Relaxed structures from a DFT study of Ti on Ga's site at the As core of the 30° Shockley partial in GaAs (F-43m)

They can include metastable forms and reference structures, such as a clean host or a free molecule. Learned potentials proposed many of the starting structures, and made any amorphous part.

The defect in the dipole's cell (As288Ga287Ti, charge -1, net moment 2 μB), relaxed in r2SCAN:
576
Lattice="21.4436 -19.6645 0.9696 20.3312 19.6645 -0.8532 0 0 16.0337" pbc="T T T"
As 12.493 9.407 -0.356
Ga 28.724 10.232 -0.287
As 17.195 6.134 -0.182
As 24.152 6.123 -0.152
Ga 19.514 6.941 -0.15
Ga 26.458 6.939 -0.205
As 19.487 9.393 -0.163
As 26.427 9.389 -0.21
Ga 14.827 10.216 -0.231
Ga 21.803 10.204 -0.158
As 14.854 12.677 -0.204
Ga 24.11 13.469 -0.152
As 21.912 2.853 -0.071
Ga 17.256 3.682 -0.116
Ga 24.217 3.672 -0.097
As 21.801 12.655 -0.123
Ga 17.186 13.488 -0.131
As 24.127 15.914 -0.08
Ga 15.216 0.415 0.037
Ga 22.023 0.401 0.045
As 17.25 15.944 -0.045
Ga 19.583 16.777 -0.018
As 12.979 -0.451 0.095
Ga 26.859 -2.857 0.238
Ga 12.975 -2.909 0.268
As 29.293 -6.936 0.405
As 31.641 -3.584 0.396
Ga 10.73 -6.297 0.457
Ga 31.621 -6.066 0.497
As 10.748 -3.894 0.451
As 8.392 -7.002 0.595
Ga 6.089 -2.926 0.674
As 6.168 -0.499 0.819
Ga 33.998 -2.806 0.862
Ga 3.95 0.399 0.955
As 41.22 -0.425 1.103
Ga 38.934 0.411 1.163
As 4.242 2.855 1.224
As 34.16 -0.364 1.281
Ga 6.616 3.638 1.343
As 6.648 6.118 1.394
Ga 34.489 3.748 1.506
As 34.528 6.19 1.535
Ga 8.986 6.927 1.568
Ga 11.328 10.257 1.62
As 9.585 -0.596 1.679
As 11.418 2.803 1.707
As 32.19 2.995 1.675
As 13.689 6.133 1.727
Ga 29.909 6.999 1.671
As 29.892 9.437 1.691
Ga 13.727 3.672 1.802
As 27.622 6.136 1.79
Ga 16.015 6.946 1.807
As 16.001 9.404 1.787
As 22.963 9.391 1.843
Ga 18.326 10.215 1.839
Ga 25.273 10.208 1.803
As 25.267 12.657 1.834
As 18.431 2.859 1.911
As 25.381 2.857 1.911
Ga 20.743 3.672 1.921
Ga 27.679 3.68 1.85
As 20.68 6.125 1.863
Ga 22.992 6.939 1.853
As 18.34 12.671 1.876
Ga 20.66 13.489 1.893
As 23.218 -0.419 2.048
As 30.04 -0.407 1.954
Ga 11.761 0.369 2.03
Ga 25.518 0.404 2.009
As 20.712 15.944 1.977
Ga 23.03 16.778 1.958
As 16.273 -0.412 2.104
Ga 18.57 0.409 2.066
As 18.732 -16.789 2.212
Ga 21.048 -15.962 2.184
As 21.041 -3.685 2.188
Ga 16.4 -2.865 2.209
Ga 23.353 -2.87 2.192
As 21.11 -13.505 2.257
Ga 16.5 -12.669 2.313
Ga 23.433 -12.69 2.273
As 16.503 -10.219 2.333
As 23.452 -10.231 2.295
Ga 18.812 -9.405 2.292
Ga 25.777 -9.414 2.341
As 18.789 -6.952 2.271
As 25.767 -6.957 2.31
Ga 14.152 -6.151 2.343
Ga 21.1 -6.138 2.258
As 14.108 -3.698 2.291
As 28.05 -3.677 2.286
Ga 30.371 -2.82 2.322
Ga 28.092 -6.134 2.381
Ga 9.547 -2.958 2.372
Ga 32.168 0.655 2.377
As 30.45 -10.258 2.489
Ga 11.876 -9.435 2.462
As 11.859 -6.994 2.485
As 32.792 -6.931 2.537
Ga 7.236 -6.17 2.614
As 7.239 -3.73 2.661
Ga 35.135 -6.147 2.758
As 35.19 -3.69 2.844
Ti 7.542 0.413 2.765
Ga 37.546 -2.889 2.938
As 2.847 -0.424 2.977
Ga 0.564 0.415 3.034
As 37.788 -0.435 3.149
Ga 35.506 0.367 3.245
As 7.819 2.875 3.396
As 35.618 2.856 3.46
Ga 10.165 3.625 3.634
As 10.184 6.105 3.606
Ga 33.38 6.991 3.559
Ga 31.084 3.848 3.689
As 31.051 6.262 3.678
Ga 12.502 6.952 3.705
As 12.502 9.423 3.654
Ga 28.737 10.231 3.715
As 14.923 2.857 3.848
As 28.841 2.862 3.842
As 17.189 6.127 3.828
Ga 26.465 6.951 3.799
As 19.49 9.395 3.845
As 26.433 9.401 3.796
Ga 14.832 10.23 3.779
As 14.85 12.691 3.808
As 21.917 2.855 3.934
Ga 17.247 3.672 3.895
Ga 24.219 3.672 3.909
As 24.16 6.126 3.855
Ga 19.51 6.94 3.859
Ga 21.807 10.212 3.851
As 21.817 12.668 3.885
Ga 17.182 13.494 3.883
Ga 24.131 13.491 3.855
As 24.178 15.946 3.932
Ga 22.058 0.404 4.041
Ga 28.912 0.382 3.979
As 17.235 15.948 3.976
Ga 19.565 16.779 3.995
As 19.765 -0.417 4.06
As 26.626 -0.421 4.057
Ga 15.045 0.411 4.078
As 22.191 -16.786 4.181
Ga 17.58 -15.965 4.233
Ga 24.527 -15.967 4.197
As 17.574 -3.688 4.209
As 24.53 -3.691 4.22
Ga 19.875 -2.868 4.182
As 12.724 -0.432 4.172
As 17.642 -13.505 4.299
As 24.592 -13.505 4.278
Ga 19.954 -12.685 4.268
Ga 26.924 -12.687 4.346
As 19.968 -10.227 4.293
Ga 15.35 -9.409 4.347
Ga 22.285 -9.412 4.294
As 15.327 -6.961 4.331
As 22.266 -6.957 4.272
Ga 17.629 -6.14 4.275
Ga 24.586 -6.144 4.298
Ga 12.928 -2.879 4.285
Ga 26.847 -2.865 4.254
As 13.051 -10.239 4.432
As 26.952 -10.222 4.359
As 29.298 -6.931 4.412
As 31.658 -3.58 4.401
Ga 29.286 -9.405 4.466
Ga 10.668 -6.126 4.473
Ga 31.628 -6.063 4.503
As 10.623 -3.65 4.468
As 8.384 -6.988 4.597
Ga 6.154 -2.86 4.731
Ga 34.039 -2.843 4.855
As 6.364 -0.407 4.876
Ga 32.254 0.651 4.86
Ga 4.069 0.417 4.975
As 41.157 -0.421 5.129
Ga 38.869 0.414 5.203
As 4.251 2.883 5.229
As 34.377 -0.43 5.275
Ga 6.593 3.742 5.313
As 6.639 6.188 5.408
Ga 34.512 3.752 5.484
As 34.537 6.192 5.541
As 32.229 2.975 5.637
Ga 8.992 6.944 5.569
Ga 11.33 10.265 5.63
As 11.388 2.8 5.724
As 13.68 6.12 5.739
Ga 29.904 7.007 5.708
As 29.891 9.443 5.709
Ga 13.721 3.653 5.822
Ga 27.67 3.685 5.828
As 27.618 6.14 5.798
Ga 16.009 6.939 5.817
As 15.999 9.398 5.793
Ga 18.325 10.21 5.847
Ga 25.271 10.201 5.812
As 25.259 12.649 5.847
As 30.241 -0.35 5.948
As 18.437 2.858 5.916
As 25.375 2.856 5.919
Ga 20.747 3.672 5.927
As 20.682 6.124 5.869
Ga 22.994 6.937 5.858
As 22.961 9.388 5.85
As 18.343 12.666 5.88
Ga 20.663 13.489 5.897
As 16.299 -0.42 6.05
Ga 18.589 0.408 6.037
Ga 25.481 0.403 6.047
As 20.714 15.944 5.977
Ga 23.03 16.785 5.951
As 23.192 -0.422 6.073
As 18.718 -16.786 6.224
Ga 21.037 -15.958 6.193
As 21.039 -3.687 6.202
Ga 16.406 -2.871 6.201
Ga 23.35 -2.872 6.204
Ga 11.604 0.388 6.244
As 21.106 -13.501 6.266
Ga 16.507 -12.667 6.318
Ga 23.429 -12.681 6.279
As 16.506 -10.217 6.343
As 23.453 -10.223 6.303
Ga 18.815 -9.405 6.302
As 18.789 -6.953 6.283
As 25.775 -6.946 6.319
Ga 14.16 -6.159 6.337
Ga 21.1 -6.14 6.269
As 14.115 -3.708 6.269
As 28.074 -3.657 6.29
Ga 30.4 -2.782 6.32
Ga 11.877 -9.44 6.434
Ga 25.779 -9.406 6.351
As 11.864 -7 6.421
Ga 28.104 -6.119 6.388
As 30.453 -10.246 6.499
As 32.79 -6.925 6.55
Ga 7.23 -6.205 6.627
Ga 9.518 -2.992 6.599
As 7.222 -3.767 6.706
Ga 35.131 -6.142 6.779
As 35.174 -3.684 6.881
As 2.842 -0.412 6.938
Ga 37.526 -2.875 6.96
Ga 0.565 0.423 7.008
Ga 7.298 0.432 6.978
As 9.49 -0.6 7.243
As 37.705 -0.416 7.203
Ga 35.41 0.445 7.334
As 7.749 2.855 7.322
As 35.6 2.902 7.481
Ga 10.14 3.601 7.643
As 10.154 6.085 7.615
Ga 33.375 6.992 7.563
Ga 31.086 3.728 7.674
As 31.072 6.179 7.674
Ga 12.487 6.935 7.712
As 12.494 9.411 7.661
Ga 28.725 10.225 7.725
As 28.813 2.885 7.839
As 17.197 6.134 7.836
Ga 26.458 6.938 7.81
As 26.428 9.388 7.805
Ga 14.828 10.217 7.786
As 14.854 12.678 7.813
Ga 28.998 0.441 7.912
As 14.95 2.854 7.854
As 21.913 2.852 7.945
Ga 17.261 3.682 7.901
Ga 24.217 3.671 7.919
As 24.152 6.123 7.865
Ga 19.516 6.943 7.867
As 19.49 9.396 7.855
Ga 21.806 10.21 7.859
As 21.807 12.663 7.895
Ga 17.186 13.489 7.886
Ga 24.117 13.481 7.865
As 24.137 15.934 7.94
As 26.698 -0.409 8.033
As 17.248 15.944 7.973
Ga 19.579 16.779 8
As 12.958 -0.455 8.13
As 19.726 -0.416 8.075
Ga 15.205 0.413 8.057
Ga 22.025 0.4 8.06
As 22.189 -16.78 8.184
Ga 17.581 -15.959 8.25
Ga 24.522 -15.951 8.197
As 17.562 -3.686 8.218
As 24.54 -3.684 8.227
Ga 19.865 -2.867 8.191
As 17.641 -13.501 8.311
As 24.588 -13.493 8.286
Ga 19.954 -12.683 8.279
As 19.971 -10.226 8.302
Ga 22.288 -9.41 8.305
As 15.315 -6.962 8.341
As 22.272 -6.954 8.28
Ga 17.62 -6.14 8.285
Ga 24.592 -6.139 8.306
Ga 12.983 -2.916 8.287
Ga 26.859 -2.857 8.255
Ga 26.917 -12.669 8.368
As 13.032 -10.224 8.437
As 26.948 -10.21 8.377
Ga 15.34 -9.413 8.355
As 29.294 -6.929 8.424
As 31.641 -3.581 8.414
Ga 29.285 -9.403 8.477
Ga 10.731 -6.301 8.472
Ga 31.622 -6.062 8.515
As 10.753 -3.892 8.466
As 8.394 -7.008 8.604
Ga 6.103 -2.898 8.734
Ga 33.998 -2.804 8.879
As 6.131 -0.429 8.918
Ga 3.895 0.442 8.999
As 41.207 -0.423 9.127
Ga 38.924 0.413 9.184
As 4.22 2.886 9.237
As 34.159 -0.362 9.296
Ga 6.586 3.686 9.316
As 6.636 6.148 9.409
Ga 34.49 3.747 9.523
As 34.528 6.189 9.551
Ga 8.982 6.931 9.584
Ga 11.327 10.256 9.639
As 11.426 2.81 9.706
As 32.189 2.996 9.692
As 13.689 6.131 9.742
Ga 29.91 6.993 9.685
As 29.895 9.43 9.703
As 9.578 -0.623 9.776
Ga 13.741 3.673 9.817
As 27.623 6.134 9.806
Ga 16.016 6.946 9.825
As 16 9.403 9.804
Ga 25.273 10.203 9.819
As 25.265 12.652 9.849
As 18.435 2.858 9.928
As 25.382 2.856 9.927
Ga 20.746 3.672 9.937
Ga 27.679 3.678 9.866
As 20.681 6.124 9.879
Ga 22.993 6.937 9.87
As 22.963 9.389 9.859
Ga 18.325 10.214 9.856
As 18.339 12.67 9.893
Ga 20.66 13.488 9.911
As 30.04 -0.406 9.972
Ga 25.518 0.403 10.025
As 20.708 15.943 9.995
Ga 23.025 16.775 9.975
As 16.283 -0.416 10.113
As 23.219 -0.42 10.063
Ga 11.764 0.392 10.07
Ga 18.577 0.408 10.078
As 18.728 -16.787 10.231
Ga 21.041 -15.957 10.203
As 21.043 -3.686 10.205
Ga 16.41 -2.869 10.223
Ga 23.354 -2.87 10.209
As 21.106 -13.501 10.277
Ga 16.501 -12.67 10.329
Ga 23.428 -12.683 10.293
As 16.504 -10.22 10.349
As 23.45 -10.226 10.316
Ga 18.813 -9.406 10.308
As 18.79 -6.954 10.287
As 25.765 -6.95 10.333
Ga 21.102 -6.139 10.275
As 14.12 -3.708 10.304
As 28.05 -3.676 10.304
Ga 30.371 -2.818 10.34
Ga 25.772 -9.405 10.368
Ga 14.159 -6.161 10.356
Ga 28.092 -6.131 10.401
Ga 9.559 -3.014 10.405
Ga 32.167 0.656 10.394
As 30.448 -10.255 10.509
Ga 11.881 -9.447 10.472
As 11.868 -7.008 10.491
As 32.791 -6.931 10.555
Ga 7.239 -6.204 10.625
As 7.254 -3.763 10.677
Ga 35.133 -6.148 10.776
Ga 7.495 0.408 10.782
As 35.187 -3.69 10.861
Ga 37.542 -2.889 10.956
As 2.818 -0.425 11.002
Ga 0.539 0.42 11.061
As 37.78 -0.435 11.168
Ga 35.501 0.368 11.264
As 7.799 2.823 11.308
As 35.615 2.857 11.479
Ga 10.174 3.583 11.64
As 10.164 6.072 11.619
Ga 33.381 6.989 11.575
Ga 31.083 3.848 11.707
As 31.051 6.262 11.695
Ga 12.491 6.931 11.721
As 12.493 9.407 11.67
Ga 28.741 10.216 11.728
As 17.19 6.127 11.845
Ga 26.465 6.947 11.816
As 26.434 9.396 11.812
Ga 14.825 10.221 11.796
As 14.845 12.684 11.824
As 14.93 2.854 11.863
As 28.84 2.862 11.859
Ga 17.252 3.672 11.912
Ga 24.219 3.671 11.926
As 24.16 6.124 11.871
Ga 19.511 6.939 11.876
As 19.49 9.394 11.862
Ga 21.808 10.211 11.868
As 21.817 12.666 11.901
Ga 17.177 13.489 11.9
Ga 24.132 13.486 11.873
As 24.181 15.943 11.944
Ga 28.91 0.382 11.997
As 21.917 2.854 11.951
As 17.23 15.944 11.992
Ga 19.558 16.775 12.013
As 19.768 -0.417 12.074
As 26.625 -0.42 12.075
Ga 15.069 0.408 12.087
Ga 22.061 0.403 12.057
As 22.184 -16.783 12.2
Ga 24.519 -15.958 12.22
As 17.577 -3.69 12.227
As 24.528 -3.689 12.24
Ga 19.877 -2.869 12.199
As 12.758 -0.441 12.175
Ga 17.578 -15.963 12.253
As 17.64 -13.504 12.319
As 24.586 -13.5 12.3
Ga 19.951 -12.684 12.289
As 19.966 -10.226 12.313
Ga 22.283 -9.411 12.316
As 15.328 -6.965 12.349
As 22.265 -6.956 12.292
Ga 17.631 -6.142 12.292
Ga 24.584 -6.142 12.321
Ga 12.945 -2.892 12.296
Ga 26.846 -2.864 12.273
Ga 26.921 -12.691 12.375
As 13.051 -10.242 12.448
As 26.951 -10.226 12.383
Ga 15.35 -9.412 12.364
As 29.297 -6.933 12.431
As 31.657 -3.582 12.419
Ga 29.285 -9.408 12.487
Ga 10.681 -6.159 12.483
Ga 31.627 -6.065 12.521
As 10.65 -3.691 12.48
As 8.392 -7.006 12.608
Ga 6.172 -2.908 12.729
As 6.405 -0.447 12.823
Ga 34.037 -2.844 12.873
Ga 32.252 0.651 12.878
Ga 4.085 0.405 12.963
As 41.141 -0.425 13.151
Ga 38.858 0.415 13.223
As 4.254 2.864 13.237
As 34.374 -0.43 13.294
Ga 6.609 3.657 13.323
As 6.651 6.126 13.407
Ga 34.51 3.753 13.503
As 34.535 6.194 13.561
Ga 8.99 6.922 13.59
Ga 11.326 10.255 13.647
As 11.393 2.786 13.734
As 32.227 2.976 13.656
Ga 29.904 7.007 13.727
As 29.89 9.442 13.73
Ga 13.722 3.651 13.834
Ga 27.67 3.685 13.845
As 13.678 6.115 13.755
As 27.617 6.14 13.815
Ga 16.008 6.937 13.833
As 15.997 9.396 13.809
Ga 25.27 10.197 13.828
As 18.438 2.858 13.934
As 25.374 2.857 13.937
Ga 20.747 3.672 13.944
As 20.682 6.123 13.886
Ga 22.994 6.935 13.875
As 22.96 9.385 13.867
Ga 18.323 10.208 13.863
As 25.26 12.643 13.863
As 18.341 12.664 13.896
Ga 20.662 13.485 13.913
As 30.24 -0.35 13.966
As 20.713 15.94 13.99
Ga 23.031 16.777 13.967
As 16.311 -0.419 14.065
As 23.19 -0.421 14.092
Ga 18.597 0.409 14.052
Ga 25.48 0.404 14.065
As 18.716 -16.786 14.243
Ga 21.036 -15.958 14.216
As 21.038 -3.686 14.221
Ga 16.408 -2.872 14.218
Ga 23.348 -2.87 14.223
Ga 11.63 0.369 14.223
As 21.104 -13.501 14.286
Ga 16.505 -12.665 14.337
Ga 23.428 -12.683 14.304
As 23.452 -10.225 14.324
Ga 18.812 -9.404 14.321
As 18.786 -6.951 14.303
As 25.775 -6.95 14.338
Ga 21.098 -6.139 14.288
As 14.119 -3.71 14.289
As 28.073 -3.658 14.308
Ga 30.399 -2.783 14.338
As 16.504 -10.216 14.363
Ga 25.78 -9.411 14.375
As 11.867 -7.008 14.443
Ga 14.16 -6.161 14.353
Ga 28.103 -6.12 14.406
As 30.451 -10.262 14.515
Ga 11.879 -9.445 14.453
As 32.788 -6.932 14.566
Ga 7.236 -6.225 14.636
Ga 9.539 -3.019 14.588
As 7.241 -3.797 14.705
Ga 35.128 -6.147 14.796
As 35.173 -3.688 14.897
As 2.856 -0.422 14.934
Ga 7.371 0.384 14.942
Ga 37.524 -2.878 14.977
Ga 0.575 0.418 15.012
As 9.56 -0.638 15.146
As 37.701 -0.418 15.223
As 7.769 2.814 15.346
Ga 35.408 0.445 15.353
As 35.6 2.902 15.499
As 10.157 6.07 15.633
Ga 33.373 6.995 15.584
Ga 10.154 3.581 15.667
Ga 31.085 3.73 15.693
As 31.07 6.181 15.694
Ga 12.485 6.931 15.731
Ga 28.997 0.442 15.93
As 14.945 2.856 15.873
As 28.813 2.886 15.857
As 19.723 -0.414 16.096
As 26.697 -0.409 16.051
As 22.199 -16.787 16.2
Ga 24.538 -15.972 16.226
As 17.558 -3.683 16.24
As 24.539 -3.683 16.244
Ga 19.862 -2.866 16.21
Ga 17.58 -15.959 16.268
As 17.64 -13.501 16.329
As 24.595 -13.511 16.301
Ga 19.953 -12.683 16.299
As 19.97 -10.226 16.32
Ga 22.287 -9.41 16.323
As 22.271 -6.954 16.298
Ga 17.617 -6.137 16.304
Ga 24.591 -6.138 16.323
Ga 26.933 -12.71 16.38
As 26.954 -10.239 16.388
Ga 15.337 -9.409 16.375
As 15.311 -6.957 16.363
As 13.029 -10.221 16.46
Ga 29.284 -9.412 16.492
